Computed values

With HSE06@PBE, we obtain for the MgCd3S2Se2(010) surface (#8) (4.2 Å slab) a VBM depth below vacuum of 6.64 eV.
Calculations on a sheet of InGaSSe (R3m) (4 layers) with PBE+D3 (remark: doubtful) yield a VBM depth below vacuum of 4.55 eV.
With LDA, we obtain for a sheet of MoSSe (P63mc) (3 layers) (remark: doubtful) a VBM depth below vacuum of 4.17 eV.
With HSEsol, we obtain for the GaAlNP(11-20) surface (#160) (5.3 Å slab) a VBM depth below vacuum of 5.93 eV.
With PBE0@PBE, we obtain for the rocksalt ZnO(001) surface (10.7 Å slab) a VBM depth below vacuum of 6.91 eV. As measured, ZnO (P63mc) has an ionisation energy of 7.82 eV (photoemission threshold).
With HSE06, we obtain for the (100) surface of Te5Se (C2) (11.8 Å film) a VBM depth below vacuum of 5.43 eV.
Calculations on the KO4Br(001) surface (#88) (6.5 Å slab) with RPBE yield a VBM depth below vacuum of 7.16 eV.
With HSEsol, we obtain for the ordered In0.2Ga0.8As(100) surface (#44) (4.1 Å slab) a VBM depth below vacuum of 5.72 eV.